Crystal & Space group & System & Method & Ionisation energy [eV] & lab value \\
\hline
alpha-quartz silica & P3$_2$21, no. 154 & (0001) face, film 9.2 angstroms in thickness & vdW-DF & 8.61 & SiO2 (amorphous): ionisation energy 9.4 eV \\